| compound | case | theory | remark | result |
|---|---|---|---|---|
| the gas-phase ion-pair formation e⁻ + Ga(OMe)3 → Ga(OMe)2⁻ + OCH3⁺ (rearranged) + e⁻ | - | B2GP-PLYP-D3(BJ)//ωB97X-D3(BJ) | not checked against measurements | thermodynamic threshold (T = 0 K) 8.79 eV |
| amorphous InGaZnO4 | O atom (neighbours Ga at 1.84 Å (which has 4 O), Ga at 2.09 Å (5 O), Zn at 2.25 Å (5 O), In at 2.25 Å (6 O)), defect-free, quenched sample 1 | LAK ΔSCF on r²SCAN geometries | not checked against measurements; a learned potential made the glass | O 1s chemical shift in binding energy, referenced to the average of all O sites in the defect-free film -0.20 eV |
| polar orthorhombic (Pca21) ZrO2 with La on 3.12% of the cation sites and Nb on 3.12% of the cation sites | stress-free, one quasi-random Zr30LaNbO64 cell, uniform polarization reversal through the tetragonal structure | r2SCAN | not checked against measurements | ferroelectric switching barrier 33.5 meV per formula unit; total energy change on polarization reversal with the dopant configuration frozen -4.1 meV per formula unit; ferroelectric polarization Ps along c, half of the total reversal 2P_s 50.3 μC/cm² |
| Si(111) terminated with one H per outermost Si atom | etch step (*Si)3SiF + HF(g) + H2O(g) → (*Si)2SiF2 + *SiH + H2O(g) (HF breaking the Si-Si back bond, with H2O as the proton's relay), 1.15 nm² slab cell | r²SCAN+rVV10 | - | zero-point correction to the co-adsorption energy of both molecules before reaction 0.17 eV |